Calculated properties

When La6Sb5Te7 (Pmm2) (NSP calculation) is calculated with r2SCAN, the volume is 31.7 Å^3/atom. When vacancy-ordered double perovskite cesium hexaiodotellurate is calculated with PBE, the calculated lowest direct bandgap is 1.72 eV. When IrCo3Ta2 (P-3m1) is calculated with PBE, the ΔEf is -0.33 eV atom⁻¹. We ran r2SCAN+rVV10 on TlNaCl2 (P63/mmc) and found that its net spin moment is 0.00 μB/atom. We ran r2SCAN on sodium hexatitanate (C2/m) and found that its net spin moment is 0.00 μB/atom. We ran r2SCAN on Al3Sc3LiSi2 (P-62m) and found that its calculated density is 3.02 g/cm3, its signed distance to the hull of all other phases (positive above) is 39 meV atom⁻¹, its E_coh is 4.32 eV atom⁻¹ and its total DOS at the Fermi energy is 0.34 per eV per atom. When NaV2F6 (P42/mnm) is calculated with r2SCAN, the net spin moment is 0.56 μB/atom. When Ge2As2Te5 (P-3m1) is calculated with HSE06, the calculated band gap is 0.00 eV. We ran r2SCAN+U on Co5Na4O9 (C2/m) and found that its calculated density is 5.10 g/cm3, its signed distance to the hull of all other phases (positive above) is 62 meV atom⁻¹ and its total DOS at the Fermi energy is 0.12 per eV per atom. We ran r2SCAN+U on CoSbO4 (Cmm2) and found that its volume is 10.8 Å^3/atom. We ran HSE06 on TlAgCdSe2 (Pnma) and found that its calculated band gap is 1.55 eV. When Ti2Zr3Sb3S (P63/mcm) is calculated with r2SCAN, the net spin moment is 0.00 μB/atom. When PbHgCa2 (Fm-3m) is calculated with r2SCAN, the volume is 28.5 Å^3/atom. When PdMnTl2F6 (Fm-3m) is calculated with r2SCAN+U, the calculated density is 7.32 g/cm3 and the signed distance to the hull of all other phases (positive above) is 17 meV atom⁻¹. When Sn2Mn2Na3 (P6/mmm) is calculated with r2SCAN, the ΔEf is 0.32 eV atom⁻¹. When LuGd3S6 (Pmma) is calculated with r2SCAN+rVV10, the K0 is 83 GPa. When Be3O2F2 (P-4m2) is calculated with r2SCAN+rVV10, the calculated lowest direct bandgap is 8.65 eV. When RbCrH2O (Ama2) is calculated with HSE06, the volume is 15.5 Å^3/atom. When MnNiRb2Br6 (Fm-3m) is calculated with r2SCAN+U+rVV10, the maximum local magnetic moment is 4.47 μ_B, the μ0M is 0.12 T and the energy of the lowest non-ferromagnetic order relative to the ferromagnetic state is -102 meV per magnetic atom. We ran PBE on LuB3O6 (P63/mmc) and found that its net spin moment is 0.00 μB/atom. We ran r2SCAN on MnVO3 (R-3) and found that its ΔEf is -2.40 eV atom⁻¹. We ran r2SCAN on Ca2N4C (C2/m) and found that its ΔEf is -0.84 eV atom⁻¹. We ran HSE06 on Tl2GeF6 (P-3m1) and found that its volume is 17.1 Å^3/atom. We ran r2SCAN+rVV10 on rubidium germanium bromide (R3m) and found that its calculated density is 3.92 g/cm3, its signed distance to the hull of all other phases (positive above) is 19 meV atom⁻¹ and its E_coh is 3.02 eV atom⁻¹.